Calculated properties

HSE06 on r²SCAN geometries predicts that an O atom (bonded to 2 In and 2 Ga at 1.83 to 2.46 Å) in a-InGaZnO₄ (low density, 5.53 g/cc) (defect-free, quenched sample 2) (remark: such values missed their lab check; a learned potential made the glass) has a C_Q (e²qQ/h) of ¹⁷O of 3.68 MHz.